compound & space group & case & theory & result \\
\hline
Zn3Ga2O6 & R3m & +2% biaxial strain in the (0001) plane, other dimensions held & MACE-MPA-0 (machine-learned potential) & strain energy 9.601 meV atom⁻¹; mean biaxial stress (tension positive) 6.284 GPa \\
ordered InP₀.₈As₀.₂ & #44 & -3% uniaxial strain along [010] & DFT-PBE & strain energy 6.477 meV atom⁻¹; uniaxial stress (+ tensile, − compressive) -2.561 GPa \\
AgLiCl₂ & #166 & +1% uniaxial strain along [0001] & DFT-PBEsol & strain energy 0.139 meV atom⁻¹; uniaxial stress (+ tensile, − compressive) 0.326 GPa \\
La₄FeCuO₈ & #65 & +1.6% biaxial strain in the (010) plane, other dimensions held & PET-OMat-S (machine-learned potential) & strain energy 7.531 meV atom⁻¹; mean biaxial stress (tension positive) 4.944 GPa \\